Computed values

r2SCAN + a Boltzmann size-effect model gives stage-1 LiC6 (Fuchs–Sondheimer p = 0, no grain-boundary scattering, averaged over orientations) (remark: not checked against measurements; its bulk resistivity comes from a calculation that missed its lab check) a thin-film resistivity at 295 K and 5 nm thickness of 26.7 uOhm cm, a thin-film resistivity at 295 K and 10 nm thickness of 17.7 uOhm cm, a thin-film resistivity at 295 K and 20 nm thickness of 12.5 uOhm cm and a thin-film resistivity at 295 K and 50 nm thickness of 8.92 uOhm cm.

r2SCAN + a Boltzmann size-effect model predicts that ScRu2 [P63/mmc] ((11-20) top surface, current along [0001], single crystal with fully diffuse surfaces) (remark: not checked against measurements; its bulk resistivity comes from a calculation that missed its lab check) has a thin-film resistivity at 295 K and 5 nm thickness of 49.6 uOhm cm, a thin-film resistivity at 295 K and 10 nm thickness of 47.1 uOhm cm and a thin-film resistivity at 295 K and 20 nm thickness of 46.0 uOhm cm.

r2SCAN + a Boltzmann size-effect model gives β1-Cu3Al [Fm-3m] ((110) top surface, current in that plane and perpendicular to [1-10], single crystal with fully diffuse surfaces) (remark: not checked against measurements; its bulk resistivity comes from a calculation that missed its lab check; the phonons aren't converged; the lattice has imaginary phonons at 295 K in one or more functionals) a thin-film resistivity at 295 K and 5 nm thickness of 8.54 uOhm cm, a thin-film resistivity at 295 K and 10 nm thickness of 6.74 uOhm cm and a thin-film resistivity at 295 K and 20 nm thickness of 5.62 uOhm cm.

r2SCAN + a Boltzmann size-effect model predicts that tetragonal SnP [I4mm] (single-crystalline, (100) top surface, I ∥ [010], specularity parameter p = 0 at all surfaces) (remark: not checked against measurements; its bulk resistivity comes from a calculation that missed its lab check) has a thin-film resistivity at 295 K and 5 nm thickness of 20.8 uOhm cm, a thin-film resistivity at 295 K and 10 nm thickness of 13.4 uOhm cm and a thin-film resistivity at 295 K and 20 nm thickness of 9.49 uOhm cm.

r2SCAN + a Boltzmann size-effect model predicts that orthorhombic Ni5Al3 [Cmmm] (top surface (011), transport along [100], monocrystalline, completely diffuse boundary scattering, cell chosen with a < b) (remark: not checked against measurements; its bulk resistivity comes from a calculation that missed its lab check) has a thin-film resistivity at 295 K and 5 nm thickness of 23.2 uOhm cm, a thin-film resistivity at 295 K and 10 nm thickness of 17.1 uOhm cm and a thin-film resistivity at 295 K and 20 nm thickness of 13.8 uOhm cm.

r2SCAN + a Boltzmann size-effect model predicts that tetragonal W5Si3 (single-crystalline, (001) top surface, in-plane current with I ⟂ [100], specularity parameter p = 0 at all surfaces) (remark: not checked against measurements; its bulk resistivity comes from a calculation that missed its lab check) has a thin-film resistivity at 295 K and 5 nm thickness of 55.7 uOhm cm, a thin-film resistivity at 295 K and 10 nm thickness of 50.1 uOhm cm and a thin-film resistivity at 295 K and 20 nm thickness of 47.4 uOhm cm.

RPBE + a Boltzmann size-effect model predicts that β-brass (CuZn) [Pm-3m] (Fuchs–Sondheimer p = 0, no grain-boundary scattering, averaged over orientations) (remark: not checked against measurements; its bulk resistivity comes from a calculation that missed its lab check) has a thin-film resistivity at 295 K and 5 nm thickness of 11.8 uOhm cm, a thin-film resistivity at 295 K and 10 nm thickness of 8.53 uOhm cm, a thin-film resistivity at 295 K and 20 nm thickness of 6.73 uOhm cm and a thin-film resistivity at 295 K and 50 nm thickness of 5.62 uOhm cm.

r2SCAN + a Boltzmann size-effect model predicts that V3PN [Cmcm] ((110) top surface, current along [1-10], single crystal with fully diffuse surfaces) (remark: not checked against measurements; its bulk resistivity comes from a calculation that missed its lab check; the mean free path is too short for Boltzmann transport to be reliable) has a thin-film resistivity at 295 K and 5 nm thickness of 111 uOhm cm, a thin-film resistivity at 295 K and 10 nm thickness of 100 uOhm cm and a thin-film resistivity at 295 K and 20 nm thickness of 95.0 uOhm cm.

r2SCAN + a Boltzmann size-effect model gives tetragonal ScNi2Si2 [I4/mmm] (single-crystalline, (001) top surface, I ∥ [100], specularity parameter p = 0 at all surfaces) (remark: not checked against measurements; its bulk resistivity comes from a calculation that missed its lab check) a thin-film resistivity at 295 K and 5 nm thickness of 32.6 uOhm cm, a thin-film resistivity at 295 K and 10 nm thickness of 27.0 uOhm cm and a thin-film resistivity at 295 K and 20 nm thickness of 23.9 uOhm cm.

r2SCAN + a Boltzmann size-effect model gives orthorhombic Al2Ti [Cmmm] (top surface (110), transport along [001], monocrystalline, completely diffuse boundary scattering, cell chosen with a < b) (remark: not checked against measurements; its bulk resistivity comes from a calculation that missed its lab check) a thin-film resistivity at 295 K and 5 nm thickness of 43.1 uOhm cm, a thin-film resistivity at 295 K and 10 nm thickness of 33.2 uOhm cm and a thin-film resistivity at 295 K and 20 nm thickness of 27.6 uOhm cm.

r2SCAN + a Boltzmann size-effect model gives orthorhombic Ga [Cmcm] (single-crystalline, (111) top surface, in-plane current with I ⟂ [1-10], specularity parameter p = 0 at all surfaces) (remark: the lattice has imaginary phonons at 295 K in one or more functionals) a thin-film resistivity at 295 K and 5 nm thickness of 16.2 uOhm cm, a thin-film resistivity at 295 K and 10 nm thickness of 12.7 uOhm cm and a thin-film resistivity at 295 K and 20 nm thickness of 10.9 uOhm cm.

r2SCAN + a Boltzmann size-effect model gives tetragonal Zr2Si [I4/mcm] (single-crystalline, (001) top surface, I ∥ [100], specularity parameter p = 0 at all surfaces) (remark: not checked against measurements; its bulk resistivity comes from a calculation that missed its lab check) a thin-film resistivity at 295 K and 5 nm thickness of 58.7 uOhm cm, a thin-film resistivity at 295 K and 10 nm thickness of 45.9 uOhm cm and a thin-film resistivity at 295 K and 20 nm thickness of 38.6 uOhm cm.

r2SCAN + a Boltzmann size-effect model gives AgAuZn2 [Fm-3m] ((110) top surface, current along [1-10], single crystal with fully diffuse surfaces) (remark: not checked against measurements; its bulk resistivity comes from a calculation that missed its lab check) a thin-film resistivity at 295 K and 5 nm thickness of 12.6 uOhm cm, a thin-film resistivity at 295 K and 10 nm thickness of 9.72 uOhm cm and a thin-film resistivity at 295 K and 20 nm thickness of 8.08 uOhm cm.

r2SCAN + a Boltzmann size-effect model predicts that hexagonal ReB2 [P63/mmc] (single-crystalline, (11-20) top surface, I ∥ [1-100], specularity parameter p = 0 at all surfaces) (remark: not checked against measurements; its bulk resistivity comes from a calculation that missed its lab check) has a thin-film resistivity at 295 K and 5 nm thickness of 25.8 uOhm cm, a thin-film resistivity at 295 K and 10 nm thickness of 19.7 uOhm cm and a thin-film resistivity at 295 K and 20 nm thickness of 16.2 uOhm cm.

PBEsol + a Boltzmann size-effect model gives VRh3 [Pm-3m] (averaged over orientations, single crystal with fully diffuse surfaces) (remark: not checked against measurements; its bulk resistivity comes from a calculation that missed its lab check) a thin-film resistivity at 295 K and 5 nm thickness of 19.0 uOhm cm, a thin-film resistivity at 295 K and 10 nm thickness of 14.7 uOhm cm, a thin-film resistivity at 295 K and 20 nm thickness of 12.4 uOhm cm and a thin-film resistivity at 295 K and 50 nm thickness of 11.0 uOhm cm.

r2SCAN + a Boltzmann size-effect model predicts that cubic NbRh3 [Pm-3m] (single-crystalline, (001) top surface, I ∥ [100], specularity parameter p = 0 at all surfaces) (remark: not checked against measurements; its bulk resistivity comes from a calculation that missed its lab check) has a thin-film resistivity at 295 K and 5 nm thickness of 17.7 uOhm cm, a thin-film resistivity at 295 K and 10 nm thickness of 13.2 uOhm cm and a thin-film resistivity at 295 K and 20 nm thickness of 10.8 uOhm cm.

r2SCAN + a Boltzmann size-effect model gives trigonal Ni2Ga3 [P-3m1] (single-crystalline, (10-11) top surface, I ∥ [-12-10], specularity parameter p = 0 at all surfaces) (remark: not checked against measurements; its bulk resistivity comes from a calculation that missed its lab check) a thin-film resistivity at 295 K and 5 nm thickness of 17.5 uOhm cm, a thin-film resistivity at 295 K and 10 nm thickness of 12.1 uOhm cm and a thin-film resistivity at 295 K and 20 nm thickness of 9.11 uOhm cm.

r2SCAN + a Boltzmann size-effect model predicts that YAu2Si2 [I4/mmm] ((001) top surface, current in that plane and perpendicular to [100], single crystal with fully diffuse surfaces) (remark: not checked against measurements; its bulk resistivity comes from a calculation that missed its lab check) has a thin-film resistivity at 295 K and 5 nm thickness of 29.5 uOhm cm, a thin-film resistivity at 295 K and 10 nm thickness of 24.5 uOhm cm and a thin-film resistivity at 295 K and 20 nm thickness of 21.6 uOhm cm.

r2SCAN + a Boltzmann size-effect model predicts that orthorhombic YNi4Si [Cmmm] (top surface (110), transport along [001], monocrystalline, completely diffuse boundary scattering, cell chosen with a < b) (remark: not checked against measurements; its bulk resistivity comes from a calculation that missed its lab check) has a thin-film resistivity at 295 K and 5 nm thickness of 25.0 uOhm cm, a thin-film resistivity at 295 K and 10 nm thickness of 20.0 uOhm cm and a thin-film resistivity at 295 K and 20 nm thickness of 17.3 uOhm cm.

PBEsol + a Boltzmann size-effect model gives hexagonal NbAu2 [P6/mmm] (single-crystalline, (10-11) top surface, in-plane current with I ⟂ [-12-10], specularity parameter p = 0 at all surfaces) (remark: not checked against measurements; its bulk resistivity comes from a calculation that missed its lab check; the phonons aren't converged; the lattice has imaginary phonons at 295 K in one or more functionals) a thin-film resistivity at 295 K and 5 nm thickness of 47.4 uOhm cm, a thin-film resistivity at 295 K and 10 nm thickness of 33.5 uOhm cm and a thin-film resistivity at 295 K and 20 nm thickness of 26.2 uOhm cm.

RPBE + a Boltzmann size-effect model predicts that hcp Zn [P63/mmc] (averaged over orientations, single crystal with fully diffuse surfaces) has a thin-film resistivity at 295 K and 5 nm thickness of 17.3 uOhm cm, a thin-film resistivity at 295 K and 10 nm thickness of 12.8 uOhm cm, a thin-film resistivity at 295 K and 20 nm thickness of 10.4 uOhm cm and a thin-film resistivity at 295 K and 50 nm thickness of 8.98 uOhm cm.

PBEsol + a Boltzmann size-effect model gives ScRu3C [Pm-3m] (averaged over orientations, single crystal with fully diffuse surfaces) (remark: not checked against measurements; its bulk resistivity comes from a calculation that missed its lab check) a thin-film resistivity at 295 K and 5 nm thickness of 30.2 uOhm cm, a thin-film resistivity at 295 K and 10 nm thickness of 23.7 uOhm cm, a thin-film resistivity at 295 K and 20 nm thickness of 20.3 uOhm cm and a thin-film resistivity at 295 K and 50 nm thickness of 18.3 uOhm cm.

r2SCAN + a Boltzmann size-effect model predicts that hexagonal LiPd [P-6m2] (single-crystalline, (10-10) top surface, I ∥ [-12-10], specularity parameter p = 0 at all surfaces) (remark: not checked against measurements; its bulk resistivity comes from a calculation that missed its lab check) has a thin-film resistivity at 295 K and 5 nm thickness of 7.36 uOhm cm, a thin-film resistivity at 295 K and 10 nm thickness of 5.16 uOhm cm and a thin-film resistivity at 295 K and 20 nm thickness of 3.91 uOhm cm.

r2SCAN + a Boltzmann size-effect model gives Heusler Cu2HfAl [Fm-3m] ((001) top surface, current in that plane and perpendicular to [110], single crystal with fully diffuse surfaces) (remark: not checked against measurements; its bulk resistivity comes from a calculation that missed its lab check) a thin-film resistivity at 295 K and 5 nm thickness of 20.9 uOhm cm, a thin-film resistivity at 295 K and 10 nm thickness of 17.1 uOhm cm and a thin-film resistivity at 295 K and 20 nm thickness of 15.0 uOhm cm.

r2SCAN + a Boltzmann size-effect model gives rock-salt TiC [Fm-3m] (averaged over orientations, single crystal with fully diffuse surfaces) (remark: not checked against measurements; its bulk resistivity comes from a calculation that missed its lab check) a thin-film resistivity at 295 K and 5 nm thickness of 33.0 uOhm cm, a thin-film resistivity at 295 K and 10 nm thickness of 23.0 uOhm cm, a thin-film resistivity at 295 K and 20 nm thickness of 17.3 uOhm cm and a thin-film resistivity at 295 K and 50 nm thickness of 13.7 uOhm cm.

r2SCAN + a Boltzmann size-effect model gives CsCl-type RuSi (single-crystalline, (110) top surface, I ∥ [001], specularity parameter p = 0 at all surfaces) (remark: not checked against measurements; its bulk resistivity comes from a calculation that missed its lab check) a thin-film resistivity at 295 K and 5 nm thickness of 16.4 uOhm cm, a thin-film resistivity at 295 K and 10 nm thickness of 11.1 uOhm cm and a thin-film resistivity at 295 K and 20 nm thickness of 7.95 uOhm cm.

r2SCAN + a Boltzmann size-effect model gives orthorhombic PdSi (single-crystalline, (110) top surface, I ∥ [001], specularity parameter p = 0 at all surfaces) (remark: not checked against measurements; its bulk resistivity comes from a calculation that missed its lab check) a thin-film resistivity at 295 K and 5 nm thickness of 27.1 uOhm cm, a thin-film resistivity at 295 K and 10 nm thickness of 22.3 uOhm cm and a thin-film resistivity at 295 K and 20 nm thickness of 19.5 uOhm cm.

r2SCAN + a Boltzmann size-effect model predicts that orthorhombic MgAlSi [Pnma] (single-crystalline, (010) top surface, I ∥ [100], specularity parameter p = 0 at all surfaces) (remark: not checked against measurements; its bulk resistivity comes from a calculation that missed its lab check) has a thin-film resistivity at 295 K and 5 nm thickness of 88.2 uOhm cm, a thin-film resistivity at 295 K and 10 nm thickness of 63.1 uOhm cm and a thin-film resistivity at 295 K and 20 nm thickness of 49.2 uOhm cm.

r2SCAN + a Boltzmann size-effect model predicts that cubic W [Im-3m] (single-crystalline, (111) top surface, I ∥ [10-1], specularity parameter p = 0 at all surfaces) has a thin-film resistivity at 295 K and 5 nm thickness of 14.0 uOhm cm, a thin-film resistivity at 295 K and 10 nm thickness of 9.50 uOhm cm and a thin-film resistivity at 295 K and 20 nm thickness of 7.12 uOhm cm.

r2SCAN + a Boltzmann size-effect model gives MgIn3 [Pm-3m] ((110) top surface, current in that plane and perpendicular to [001], single crystal with fully diffuse surfaces) (remark: not checked against measurements; its bulk resistivity comes from a calculation that missed its lab check) a thin-film resistivity at 295 K and 5 nm thickness of 17.7 uOhm cm, a thin-film resistivity at 295 K and 10 nm thickness of 13.0 uOhm cm and a thin-film resistivity at 295 K and 20 nm thickness of 10.4 uOhm cm.

r2SCAN + a Boltzmann size-effect model predicts that tetragonal HfNi2Si2 [I4/mmm] (single-crystalline, (111) top surface, in-plane current with I ⟂ [1-10], specularity parameter p = 0 at all surfaces) (remark: not checked against measurements; its bulk resistivity comes from a calculation that missed its lab check) has a thin-film resistivity at 295 K and 5 nm thickness of 14.9 uOhm cm, a thin-film resistivity at 295 K and 10 nm thickness of 11.9 uOhm cm and a thin-film resistivity at 295 K and 20 nm thickness of 10.3 uOhm cm.

r2SCAN + a Boltzmann size-effect model predicts that cubic LiAg2Al [Fm-3m] (single-crystalline, (111) top surface, I ∥ [10-1], specularity parameter p = 0 at all surfaces) (remark: not checked against measurements; its bulk resistivity comes from a calculation that missed its lab check) has a thin-film resistivity at 295 K and 5 nm thickness of 13.4 uOhm cm, a thin-film resistivity at 295 K and 10 nm thickness of 9.26 uOhm cm and a thin-film resistivity at 295 K and 20 nm thickness of 6.95 uOhm cm.